First-principles data

Task: estimate the DFT (PBEsol) result for the (100) surface of SrCaTi2O6 (space group I-42m) (8.1 Å film).
Answer: E_vac − E_CBM 3.73 eV

Task: estimate the hybrid DFT (HSE06) result for Ga2GeSe (space group I-42d).
Answer: average electron effective mass 0.06 m0

Q: What does DFT (r2SCAN) give for TaNbFe₂B₂ (space group No. 38)?
A: The lattice parameter a is 3.071 Å, the length of lattice vector b is 3.224 Å and the cell parameter along the c axis is 13.94 Å.

Task: estimate the EV93 result for the (010) surface of Cd3ZnS3Te (space group Cm) (6.2 Å film).
Answer: E_vac − E_CBM 3.26 eV

Task: estimate the DFT-LDA result for D022 NbAl3 (space group I4/mmm).
Answer: electronic DOS in a window of about ±0.4 eV centered on the Fermi energy 0.181 states/eV per atom

Task: estimate the hybrid DFT (HSE06) result for the (110) surface of TiTaCo2 (space group P4/mmm) (8.0 Å film).
Answer: electronic DOS in a window of about ±0.2 eV centered on the Fermi energy 0.484 states/eV per atom

Task: estimate the rVV10 result for Mn₂NiO₈ (space group No. 147).
Answer: softest optical mode frequency at q = 0 (negative if unstable) 90.66 1/cm

Q: What does DFT (PBEsol) give for a neutral missing oxygen atom in CaLu₂O₄ (space group No. 227) (28-site supercell, all Δμ = 0 relative to the elemental phases)?
A: The defect formation enthalpy ΔH_f is 6.56 eV.

Q: What does DFT (PBEsol) give for neutral interstitial oxygen in double perovskite Sr₂GdRuO₆ (40-atom simulation cell) (remark: not the ground state)?
A: The largest local magnetic moment (spin contribution) is 6.838 μ_B.

Q: What does hybrid DFT (HSE06) give for Cu₅Hg₂Ga (space group No. 69)?
A: The mean atomic volume is 14.6 Å3/atom.

Task: estimate the DFT (r2SCAN) result for a (001) slab of LaPd₄Sn₆ (space group No. 121) (15.0 Å thin film).
Answer: average nearest-neighbour interatomic distance 2.693 Å, slab thickness between the outermost nuclei 14.16 Å and closest atom–atom distance 2.549 Å

Task: estimate the HISS result for NiAs-type palladium monotelluride.
Answer: electronic DOS in a window of about ±0.4 eV centered on the Fermi energy 0.392 states/eV per atom

Task: estimate the r²SCAN+SOC result for a (100) slab of Rh₃BSn (space group No. 140) (5.7 Å thin film) (remark: doubtful).
Answer: electronic DOS in a window of about ±0.2 eV centered on the Fermi energy 0.315 states/eV per atom

Q: What does SCAN give for a tellurium-on-selenium substitution in nickel selenate (NiSeO₄) (space group No. 63) (substituted fraction x = 1/6)?
A: The net spin magnetization integrated over the cell is 12 μ_B and the largest local magnetic moment (spin contribution) is 1.708 μ_B.

Task: estimate the DFT (r2SCAN) result for a lithium-on-palladium substitution (site 1 of 2) in La₈PtPd₅ (space group No. 82) (substituted fraction x = 1/10).
Answer: lattice parameter a 9.246 Å, cell parameter along the c axis 9.168 Å, average distance from the dopant site to its 4 nearest neighbors 3.120 Å and relative variation of the volume per atom 1.116 %

Task: estimate the DFT (r2SCAN) result for the (010) surface of FeNi5 (space group Cmmm) (20.8 Å film) (remark: doubtful: it includes the strain energy of another functional's geometry).
Answer: surface energy per unit area 2.49 J/m2